Formula & Symmetry & Case & Functional & Remark & Result \\
\hline
cubic indium sesquioxide & - & point defect Ge_In, 1 × 10²⁰ cm⁻³ defects in the +1 charge state on S6 indium sites, excluding phonon scattering by free carriers & r²SCAN + T-matrix and Boltzmann transport & this method missed its lab check on dopants that give free carriers; the defect's scattering is probably a little low & mean inverse phonon lifetime at 0.5 THz from defect-induced force-constant changes alone 0.0055 ns⁻¹; mean inverse phonon lifetime at 1 THz from defect-induced force-constant changes alone 0.077 ns⁻¹; mean inverse phonon lifetime at 1.5 THz from defect-induced force-constant changes alone 0.39 ns⁻¹; mean inverse phonon lifetime at 2 THz from defect-induced force-constant changes alone 1.4 ns⁻¹; mean inverse phonon lifetime at 3 THz from defect-induced force-constant changes alone 15 ns⁻¹; mean inverse phonon lifetime at 4 THz from defect-induced force-constant changes alone 29 ns⁻¹ \\
germanium-I & - & point defect S_Ge, 1 × 10²⁰ neutral defects per cubic centimeter & PBEsol (partly with r²SCAN force constants) + T-matrix and Boltzmann transport & the same calculation in r2SCAN missed its lab check; rough, as its electronic state depends on the k-points; the host's gap nearly or wholly closes in this functional; the force constants are rough & mean inverse phonon lifetime at 0.5 THz from defect-induced force-constant changes alone 0.16 ns⁻¹; mean inverse phonon lifetime at 1 THz from defect-induced force-constant changes alone 3.4 ns⁻¹; mean inverse phonon lifetime at 1.5 THz from defect-induced force-constant changes alone 37 ns⁻¹; mean inverse phonon lifetime at 2 THz from defect-induced force-constant changes alone 56 ns⁻¹; mean inverse phonon lifetime at 3 THz from defect-induced force-constant changes alone 35 ns⁻¹; mean inverse phonon lifetime at 4 THz from defect-induced force-constant changes alone 180 ns⁻¹ \\
diamond (carbon) & - & point defect I_C, 1E20 defects/cc, defect charge +1, free-carrier scattering off & r²SCAN + T-matrix and Boltzmann transport & this method missed its lab check on dopants that give free carriers & mean inverse phonon lifetime at 4 THz from defect-induced force-constant changes alone 2.1 ns⁻¹; mean inverse phonon lifetime at 6 THz from defect-induced force-constant changes alone 14 ns⁻¹; mean inverse phonon lifetime at 8 THz from defect-induced force-constant changes alone 76 ns⁻¹; mean inverse phonon lifetime at 12 THz from defect-induced force-constant changes alone 270 ns⁻¹; mean inverse phonon lifetime at 16 THz from defect-induced force-constant changes alone 160 ns⁻¹; mean inverse phonon lifetime at 24 THz from defect-induced force-constant changes alone 150 ns⁻¹ \\
rutile tin(IV) oxide & P42/mnm, tetragonal & point defect Ca_Sn, 1E20 defects/cc, defect charge -2, free-carrier scattering off & r²SCAN + T-matrix and Boltzmann transport & this method missed its lab check on dopants that give free carriers; the defect's scattering is probably a little low & mean inverse phonon lifetime at 1.5 THz from defect-induced force-constant changes alone 0.74 ns⁻¹; mean inverse phonon lifetime at 2 THz from defect-induced force-constant changes alone 4.7 ns⁻¹; mean inverse phonon lifetime at 3 THz from defect-induced force-constant changes alone 52 ns⁻¹; mean inverse phonon lifetime at 4 THz from defect-induced force-constant changes alone 61 ns⁻¹; mean inverse phonon lifetime at 6 THz from defect-induced force-constant changes alone 100 ns⁻¹; mean inverse phonon lifetime at 8 THz from defect-induced force-constant changes alone 92 ns⁻¹ \\